Simulation summary

compound; case; method; remark; result
reaction Al(Me-amd)Cl* → Al(Me-amd)* + Cl* on Al-terminated Ni2Al3(10-11); Me-amd: N,N'-dimethylacetamidinate; harmonic transition-state theory on RPBE//rev-vdW-DF2; -; "200 °C forward rate constant, log10(k/s⁻¹) 3.9; 300 °C forward rate constant, log10(k/s⁻¹) 5.4; 400 °C forward rate constant, log10(k/s⁻¹) 6.5; common logarithm of the rate constant of the back reaction in s⁻¹ per site, at 300 °C and unit coverages 9.1"
SiH₂Cl₂* dissociation to SiHCl₂* + H* on the Ru/Si termination of CsCl-type RuSi(110), O-precovered at 12.3 nm⁻²; lateral cell area: 0.97 nm²; harmonic transition-state theory on r2SCAN+rVV10//rev-vdW-DF2; "the same calculation in rev-vdW-DF2 missed its lab check on clean surfaces' barriers; the surface itself rearranges; it may split as it lands; the layer has a lower arrangement that the search missed; the search may have missed a lower arrangement of the layer; may include a further rebuilding of the surface; no saddle, and the path may rise further"; "200 °C forward rate constant, log10(k/s⁻¹) 9.7; 300 °C forward rate constant, log10(k/s⁻¹) 10.0; 400 °C forward rate constant, log10(k/s⁻¹) 10.3"
elementary step SiCl₄* → SiCl₃* + Cl* on NiSi(111) (Ni/Si termination, CO precoverage 6.9 nm⁻²); lateral cell area: 1.16 nm²; harmonic transition-state theory on rev-vdW-DF2; "this method missed its lab check on clean surfaces' barriers; the surface itself rearranges; may be too fast, as any rise to the separated fragments isn't counted"; "200 °C forward rate constant, log10(k/s⁻¹) -5.7; 300 °C forward rate constant, log10(k/s⁻¹) -2.6; 400 °C forward rate constant, log10(k/s⁻¹) -0.5; log10 γ (reaction probability per gas-phase collision with the surface, no blocking by the layer, 300 °C) -14.4"
the reaction CF3C(O)CO* → CC(CF3)O* + O* on Ir(100); -; harmonic transition-state theory on r2SCAN+rVV10//rev-vdW-DF2; the same calculation in rev-vdW-DF2 missed its lab check on barriers; "200 °C forward rate constant, log10(k/s⁻¹) 2.8; 300 °C forward rate constant, log10(k/s⁻¹) 4.5; 400 °C forward rate constant, log10(k/s⁻¹) 5.7; common logarithm of the rate constant of the back reaction in s⁻¹ per site, at 300 °C and unit coverages 3.9"